DFT results

In2MgGeN4 (No. 121) by DFT-HSE06 (remark: without LO-TO splitting) → ω_max(Γ) 713 1/cm
Sn2AgNi2Pd (No. 65) by DFT-HSE06 → DOS within ~0.4 eV of E_F 0.343 states/eV per atom